Calculated properties

## [SiO(C7H4O3)(OH)2]²⁻(aq), tetrahedral, singlet, ligand bound by 1 phenolic O; ligand, in any protonation state: salicylate
B3LYP-D4/C-PCM with no outer waters results
Si–O bond length to the phenolic donor: 1.696 Å
Si–O(oxido) bond length: 1.567 Å
shortest Si–OH bond length: 1.653 Å
maximum Si–O bond length to a hydroxide ligand: 1.671 Å